{"formula": "tetragonal ZrPd9Ga2", "sg": "P4/mmm, tetragonal", "xc": "DFT-r2SCAN", "shortest Pd–Ga bond length [angstrom]": 2.70, "Pd–Pd nearest-neighbor distance [angstrom]": 2.74, "shortest Zr–Pd bond length [angstrom]": 2.80}
{"formula": "hexagonal CsLi(NH2)2", "sg": "P6_222, hexagonal", "xc": "r²SCAN shifted to the HSE06 gap", "ordinary index n_o at 589 nm (E ⊥ c)": 1.70, "RI at 589 nm (along c)": 1.73}
{"formula": "CsCl-type LuIr", "xc": "DFT-r2SCAN", "G [GPa]": 51.4, "E [GPa]": 139, "Poisson's ratio (μ)": 0.35, "density [g/cc]": 16.4, "bulk modulus −V(∂P/∂V) [GPa]": 160, "A^U": 1.3}
{"formula": "orthorhombic LaCoIn4", "sg": "Pmma, orthorhombic", "xc": "DFT-r2SCAN", "⟨q_Bader⟩(La) [e]": 1.34, "⟨q_Bader⟩(Co) [e]": -0.56, "⟨q_Bader⟩(In) [e]": -0.20}
{"formula": "rhombohedral FeVF6", "sg": "R-3, rhombohedral", "xc": "r²SCAN+U", "C11 [GPa]": 70.0, "C12 [GPa]": -20.7, "C13 [GPa]": 29.0, "C33 [GPa]": 108, "C44 [GPa]": 60.7, "C14 [GPa]": -29.3}
{"formula": "trigonal Y3Zn2Al", "sg": "P-3m1, trigonal", "xc": "DFT-r2SCAN", "optical reflectivity R at 450 nm [%]": 53, "optical reflectivity R at 550 nm [%]": 54, "optical reflectivity R at 633 nm [%]": 52, "optical reflectivity R at 650 nm [%]": 53}
{"formula": "tetragonal La2Cu4AuSn3", "sg": "P-4m2, tetragonal", "xc": "DFT-r2SCAN", "interband ε_2 at 3 eV": 10, "interband ε_2 at 5 eV": 7.7}
{"formula": "orthorhombic RbGa3P6O20", "sg": "C222_1, orthorhombic", "xc": "DFT-r2SCAN", "formation energy from the elements [eV/atom]": -2.34}
{"formula": "orthorhombic BiFe2OsO8", "sg": "Cmmm, orthorhombic", "xc": "r²SCAN+U", "average volume per atom [Å³/atom]": 11.5}
{"formula": "cubic Ba2LuUO6", "sg": "Fm-3m, cubic", "xc": "r²SCAN+U shifted to the HSE06 gap", "n(0)": 2.00, "high-frequency dielectric constant": 4.00, "real refractive index (589 nm)": 2.04, "Abbe number V_d": 37, "absorption threshold for vertical transitions at α = 1 μm⁻¹ [eV]": 5.34, "computed offset of the absorption onset above the band gap [eV]": 1.24}
{"formula": "monoclinic KMn(CN)3", "sg": "P2_1/c, monoclinic", "xc": "DFT-r2SCAN", "hole mass 15° off [10−1] [m_e]": 1.8, "hole mass along the b-axis [m_e]": 2.0, "hole mass 21° off [101] [m_e]": 2.5}
{"formula": "orthorhombic Sc3Hf", "sg": "Pmm2, orthorhombic", "xc": "DFT-r2SCAN", "ħω_p [eV]": 2.41, "rms electron group velocity at E_F [×10⁵ m/s]": 2.16, "ρ·λ [×10⁻¹⁶ Ω m²]": 19.3, "lowest plasma frequency ω_p [eV]": 1.69, "maximum plasma frequency [eV]": 2.72, "ρλ product along the best axis [×10⁻¹⁶ Ω m²]": 15.0}
{"formula": "orthorhombic LaAu3Al3", "sg": "Pmmn, orthorhombic", "xc": "DFT-r2SCAN", "n(Al 3p) per atom summed over filled states": 2.3, "aluminum 3p band centre (filled states only, Fermi level at zero) [eV]": -3.64}
{"formula": "La3Al5S12", "sg": "Ia-3d", "xc": "DFT-r2SCAN", "n(La 5d) per atom summed over filled states": 1.6, "n(La 4f) per atom summed over filled states": 0.2, "DOS-weighted average of E − E_VBM over occupied La 4f states [eV]": -1.14, "n(Al 3p) per atom summed over filled states": 1.6, "n(S 3p) per atom summed over filled states": 4.8, "DOS-weighted average of E − E_VBM over occupied S 3p states [eV]": -1.96}
{"formula": "orthorhombic YNi2In", "sg": "Pmma, orthorhombic", "xc": "DFT-r2SCAN", "remark": "metallic, and in good metals electrons carry most of the heat", "B/G": 2.08, "P-wave velocity V_P [km/s]": 4.63, "sound velocity v_T (shear mode) [km/s]": 2.50, "average elastic wave velocity v_m [km/s]": 2.79, "T_Debye [K]": 320, "amorphous limit of the lattice thermal conductivity [W/mK]": 0.79}
{"formula": "BaSr2AlO4F", "sg": "I4/mcm", "xc": "DFT-r2SCAN", "C11 [GPa]": 166, "C12 [GPa]": 59.0, "C13 [GPa]": 61.1, "C33 [GPa]": 206, "C44 [GPa]": 66.7, "C66 [GPa]": 55.8}